Calculations on a (210)-oriented surface of cubic TlBa2NbO6 in Fm-3m, no. 225 with r2SCAN yield an IP of 5.3 eV.